r²SCAN run on divanadium nitride (V2N) (P-31m, #162), O bound to the N vacancy, energetically preferred N site, 6 V in the coordination shell of O finished: shortest O-V interatomic distance = 2.00 Å, distance from O to the nearest ideal N lattice site (vacant) = 0.00 Å